Simulation summary

compound & case & method & remark & ionization potential (IP) [eV] \\
\hline
Sb2STe2 & sheet, +1.5% biaxial strain in its plane & HSE06@PBE & doubtful & 5.93 \\